Simulation summary

crystal & space group & case & functional & quadrupole coupling eQVzz/h of ²⁷Al [MHz] & net spin on the atom (in its Voronoi cell) [electrons] \\
\hline
wurtzite AlN & P63mc & interstitial N, charge +1, spin 1, about Cs symmetry, nucleus: Al with 4 N at 1.90 to 1.91 Å, 2.77 Å from the atom with the most spin & PBEsol on HSE06 geometries & 1.10 & 0.005 \\